Calculated properties

When SiH3Cl* → SiH2Cl* + H* on O-precovered, Si-terminated tetragonal MoSi2(112) (12.1 O/nm²) (1.24 nm² cell) is calculated with rev-vdW-DF2 (remark: not checked against measurements; the surface itself rearranges; the layer has a lower arrangement that the search missed; may include a further rebuilding of the surface), the reaction energy (each species adsorbed separately) is -0.16 eV.
When C atoms dispersed at random in the lattice interstices of Ta (space group Im-3m) (6.0 per 100 lattice sites) is calculated with r2SCAN on PBEsol geometries, the density of states at the Fermi level is 1.0 states/(eV atom).